Calculated properties

| crystal | method | remark | shortest Mo-Si distance (adsorbate Mo, surface Si) [Å] | shortest Mo(adsorbate)–Mo(surface) bond length [Å] | shortest Br-Si distance (adsorbate Br, surface Si) [Å] | shortest O-Si distance (adsorbate O, surface Si) [Å] | shortest O-Mo distance (adsorbate O, surface Mo) [Å] | r_max(Mo–Br), adsorbate-internal bonds [Å] |
|---|---|---|---|---|---|---|---|---|
| MoOBr2 adsorbed on Si-terminated tetragonal MoSi2(112) | rev-vdW-DF2 | some starts fell apart, so it may be short-lived | 2.47 | 3.10 | 2.43 | 1.66 | 2.31 | 2.68 |